Formula & Space group & System & Functional & Cleavage energy [J/m²] \\
\hline
orthorhombic TlF & Pbcm & sheet, 1 layer & rev-vdW-DF2 & 0.23 \\